{"compound": "LiMgAg2Au3", "space_group": "C2", "method": "DFT (r2SCAN)", "mean distance from the Li site to its 20 nearest neighbours [Å]": 3.406}